Calculations on monoclinic GdRuO$_4$ (C2/c, monoclinic) with DFT (r2SCAN) yield a net moment of 0.0 μB/atom. With r2SCAN+rVV10, we obtain for monoclinic K$_2$HgCdF$_6$ (P2$_1$/c, monoclinic) a volume of 16 Å³/atom.